DFT results

DFT-PBE gives FeTaTe₄ (space group P2/m) a magnetic moment of 0.11 μB/atom.

LAK predicts that MnHgTe₂ (space group R3m) (remark: not the ground state) has a magnetic moment of 1.25 μB/atom.